formula  space group  method  result
MgMnNiRh  F-43m  r²SCAN  unscreened intraband plasma energy 4.91 eV; lowest plasmon energy 13.47 eV; plasmonic FOM (−Re ε/Im ε) at 633 nm 0.25; solar-weighted absorptance of an optically thick sample 42 %; daylight transmittance of a 10 nm film 29 %; mean interband ε″ (800–2500 nm) 28
MoZrMg  No. 129  r²SCAN  unscreened intraband plasma energy 4.59 eV; smallest eigenvalue of the unscreened plasma frequency tensor 2.71 eV; lowest plasmon energy 11.89 eV; solar-weighted absorptance of an optically thick sample 36 %; daylight transmittance of a 10 nm film 18 %; energy width ΔE of the hyperbolic window 0.00 eV
AlCa4P  No. 13  r²SCAN  unscreened intraband plasma energy 1.23 eV; smallest eigenvalue of the unscreened plasma frequency tensor 0.52 eV; lowest plasmon energy 10.73 eV; plasmonic FOM (−Re ε/Im ε) at 633 nm 0.00; solar-weighted absorptance of an optically thick sample 59 %; daylight transmittance of a 10 nm film 52 %
PtPd3Ge  No. 12  r²SCAN  unscreened intraband plasma energy 4.66 eV; smallest eigenvalue of the unscreened plasma frequency tensor 3.72 eV; plasmonic FOM (−Re ε/Im ε) at 633 nm 0.43; solar-weighted absorptance of an optically thick sample 35 %; daylight transmittance of a 10 nm film 26 %; energy width ΔE of the hyperbolic window 0.00 eV
CuRhBa2  No. 38  r²SCAN  unscreened intraband plasma energy 1.84 eV; smallest eigenvalue of the unscreened plasma frequency tensor 1.32 eV; lowest plasmon energy 7.11 eV; solar-weighted absorptance of an optically thick sample 50 %; daylight transmittance of a 10 nm film 31 %; energy width ΔE of the hyperbolic window 0.00 eV
Rh2Sr2As2N  No. 12  r²SCAN  unscreened intraband plasma energy 3.45 eV; smallest eigenvalue of the unscreened plasma frequency tensor 2.28 eV; lowest plasmon energy 14.15 eV; plasmonic FOM (−Re ε/Im ε) at 633 nm 0.16; solar-weighted absorptance of an optically thick sample 50 %; daylight transmittance of a 10 nm film 43 %
Pd5Au6Zn  Immm  r²SCAN  unscreened intraband plasma energy 5.62 eV; smallest eigenvalue of the unscreened plasma frequency tensor 5.07 eV; plasmonic FOM (−Re ε/Im ε) at 633 nm 0.41; solar-weighted absorptance of an optically thick sample 35 %; daylight transmittance of a 10 nm film 29 %; energy width ΔE of the hyperbolic window 0.00 eV
Ga5Pt2La4  No. 10  r²SCAN  unscreened intraband plasma energy 3.63 eV; smallest eigenvalue of the unscreened plasma frequency tensor 2.59 eV; lowest plasmon energy 12.96 eV; plasmonic FOM (−Re ε/Im ε) at 633 nm 0.45; solar-weighted absorptance of an optically thick sample 37 %; daylight transmittance of a 10 nm film 30 %
RuNb4  No. 12  r²SCAN  unscreened intraband plasma energy 5.93 eV; smallest eigenvalue of the unscreened plasma frequency tensor 5.37 eV; lowest plasmon energy 10.77 eV; plasmonic FOM (−Re ε/Im ε) at 633 nm 0.35; solar-weighted absorptance of an optically thick sample 30 %; daylight transmittance of a 10 nm film 16 %
Rh2HfMg  No. 123  r²SCAN  unscreened intraband plasma energy 2.97 eV; smallest eigenvalue of the unscreened plasma frequency tensor 2.63 eV; lowest plasmon energy 13.31 eV; plasmonic FOM (−Re ε/Im ε) at 633 nm 0.33; solar-weighted absorptance of an optically thick sample 43 %; daylight transmittance of a 10 nm film 33 %
HfCuSi2  P4/nmm  r²SCAN  unscreened intraband plasma energy 4.53 eV; smallest eigenvalue of the unscreened plasma frequency tensor 3.66 eV; lowest plasmon energy 18.79 eV; solar-weighted absorptance of an optically thick sample 44 %; daylight transmittance of a 10 nm film 22 %; energy width ΔE of the hyperbolic window 0.00 eV
Mo5V2Nb5  No. 12  r²SCAN  unscreened intraband plasma energy 6.06 eV; smallest eigenvalue of the unscreened plasma frequency tensor 5.80 eV; lowest plasmon energy 11.07 eV; plasmonic FOM (−Re ε/Im ε) at 633 nm 0.14; solar-weighted absorptance of an optically thick sample 31 %; daylight transmittance of a 10 nm film 15 %
ZnPtNi2  No. 123  r²SCAN  unscreened intraband plasma energy 5.82 eV; smallest eigenvalue of the unscreened plasma frequency tensor 5.41 eV; plasmonic FOM (−Re ε/Im ε) at 633 nm 0.41; solar-weighted absorptance of an optically thick sample 33 %; daylight transmittance of a 10 nm film 20 %; energy width ΔE of the hyperbolic window 0.00 eV
PdIrZrSc  No. 216  r²SCAN  unscreened intraband plasma energy 4.79 eV; lowest plasmon energy 12.43 eV; plasmonic FOM (−Re ε/Im ε) at 633 nm 0.49; solar-weighted absorptance of an optically thick sample 42 %; daylight transmittance of a 10 nm film 45 %; mean interband ε″ (800–2500 nm) 35
In5Te  No. 65  r²SCAN  unscreened intraband plasma energy 5.82 eV; smallest eigenvalue of the unscreened plasma frequency tensor 5.56 eV; lowest plasmon energy 11.67 eV; plasmonic FOM (−Re ε/Im ε) at 633 nm 0.97; solar-weighted absorptance of an optically thick sample 23 %; daylight transmittance of a 10 nm film 18 %
BiPt2Sr2  No. 15  r2SCAN+rVV10  unscreened intraband plasma energy 2.66 eV; smallest eigenvalue of the unscreened plasma frequency tensor 2.04 eV; lowest plasmon energy 11.45 eV; solar-weighted absorptance of an optically thick sample 52 %; daylight transmittance of a 10 nm film 31 %; energy width ΔE of the hyperbolic window 0.00 eV
BiY4AsTe2  No. 10  r2SCAN+rVV10  unscreened intraband plasma energy 3.71 eV; smallest eigenvalue of the unscreened plasma frequency tensor 3.37 eV; lowest plasmon energy 1.37 eV; extent of the optically clear region above the plasmon energy 0.00 eV; solar-weighted absorptance of an optically thick sample 62 %; daylight transmittance of a 10 nm film 52 %
RhScSi3  No. 65  r²SCAN  unscreened intraband plasma energy 4.08 eV; smallest eigenvalue of the unscreened plasma frequency tensor 2.70 eV; lowest plasmon energy 18.72 eV; solar-weighted absorptance of an optically thick sample 48 %; daylight transmittance of a 10 nm film 28 %; energy width ΔE of the hyperbolic window 0.00 eV
AuTeO4  No. 65  r2SCAN+rVV10  unscreened intraband plasma energy 2.57 eV; smallest eigenvalue of the unscreened plasma frequency tensor 1.56 eV; lowest plasmon energy 1.02 eV; interband threshold energy E_ib 0.98 eV; extent of the optically clear region above the plasmon energy 0.00 eV; solar-weighted absorptance of an optically thick sample 76 %
Sc3PS2  No. 71  r²SCAN  unscreened intraband plasma energy 5.16 eV; smallest eigenvalue of the unscreened plasma frequency tensor 4.37 eV; lowest plasmon energy 1.96 eV; extent of the optically clear region above the plasmon energy 0.00 eV; solar-weighted absorptance of an optically thick sample 46 %; daylight transmittance of a 10 nm film 76 %
AcEuS2  No. 123  r2SCAN+rVV10  unscreened intraband plasma energy 3.94 eV; lowest plasmon energy 2.19 eV; extent of the optically clear region above the plasmon energy 0.00 eV; plasmonic FOM (−Re ε/Im ε) at 633 nm 0.97; solar-weighted absorptance of an optically thick sample 49 %; daylight transmittance of a 10 nm film 86 %
PtZrHf  No. 62  r²SCAN  unscreened intraband plasma energy 2.10 eV; smallest eigenvalue of the unscreened plasma frequency tensor 1.56 eV; lowest plasmon energy 14.92 eV; solar-weighted absorptance of an optically thick sample 48 %; daylight transmittance of a 10 nm film 27 %; energy width ΔE of the hyperbolic window 0.00 eV
Pd8Ca3Ba  No. 156  r²SCAN  unscreened intraband plasma energy 2.44 eV; smallest eigenvalue of the unscreened plasma frequency tensor 1.94 eV; lowest plasmon energy 8.42 eV; solar-weighted absorptance of an optically thick sample 45 %; daylight transmittance of a 10 nm film 25 %; energy width ΔE of the hyperbolic window 0.00 eV
Y6Zn5In  Immm  r²SCAN  unscreened intraband plasma energy 3.31 eV; smallest eigenvalue of the unscreened plasma frequency tensor 3.22 eV; lowest plasmon energy 12.66 eV; solar-weighted absorptance of an optically thick sample 47 %; daylight transmittance of a 10 nm film 24 %; energy width ΔE of the hyperbolic window 0.00 eV
Cu7Mg2Ca3  No. 166  r²SCAN  unscreened intraband plasma energy 5.08 eV; smallest eigenvalue of the unscreened plasma frequency tensor 4.56 eV; lowest plasmon energy 9.97 eV; plasmonic FOM (−Re ε/Im ε) at 633 nm 1.7; solar-weighted absorptance of an optically thick sample 22 %; daylight transmittance of a 10 nm film 48 %
Pd2BaAs2  No. 129  r²SCAN  unscreened intraband plasma energy 4.12 eV; smallest eigenvalue of the unscreened plasma frequency tensor 1.37 eV; lowest plasmon energy 12.62 eV; plasmonic FOM (−Re ε/Im ε) at 633 nm 0.69; solar-weighted absorptance of an optically thick sample 42 %; daylight transmittance of a 10 nm film 56 %
RuNi6Ca3B2  No. 166  r²SCAN  unscreened intraband plasma energy 2.96 eV; smallest eigenvalue of the unscreened plasma frequency tensor 2.58 eV; lowest plasmon energy 9.61 eV; plasmonic FOM (−Re ε/Im ε) at 633 nm 0.43; solar-weighted absorptance of an optically thick sample 40 %; daylight transmittance of a 10 nm film 31 %
Al2NiY2  No. 71  r²SCAN  unscreened intraband plasma energy 3.26 eV; smallest eigenvalue of the unscreened plasma frequency tensor 2.32 eV; lowest plasmon energy 13.86 eV; plasmonic FOM (−Re ε/Im ε) at 633 nm 0.10; solar-weighted absorptance of an optically thick sample 45 %; daylight transmittance of a 10 nm film 32 %
FeIr2Si  No. 123  r²SCAN  unscreened intraband plasma energy 4.98 eV; smallest eigenvalue of the unscreened plasma frequency tensor 2.07 eV; solar-weighted absorptance of an optically thick sample 42 %; daylight transmittance of a 10 nm film 24 %; energy width ΔE of the hyperbolic window 0.41 eV; mean interband ε″ (800–2500 nm) 33
BaIr6Al12  R-3m  r²SCAN  unscreened intraband plasma energy 3.36 eV; smallest eigenvalue of the unscreened plasma frequency tensor 3.07 eV; lowest plasmon energy 16.57 eV; solar-weighted absorptance of an optically thick sample 49 %; daylight transmittance of a 10 nm film 33 %; energy width ΔE of the hyperbolic window 0.00 eV
Ti3Zr  No. 25  r²SCAN  unscreened intraband plasma energy 3.61 eV; smallest eigenvalue of the unscreened plasma frequency tensor 3.55 eV; lowest plasmon energy 9.38 eV; plasmonic FOM (−Re ε/Im ε) at 633 nm 0.03; solar-weighted absorptance of an optically thick sample 38 %; daylight transmittance of a 10 nm film 16 %
Sn5Ni4Mg  No. 12  r²SCAN  unscreened intraband plasma energy 4.12 eV; smallest eigenvalue of the unscreened plasma frequency tensor 3.78 eV; lowest plasmon energy 14.61 eV; plasmonic FOM (−Re ε/Im ε) at 633 nm 0.30; solar-weighted absorptance of an optically thick sample 38 %; daylight transmittance of a 10 nm film 25 %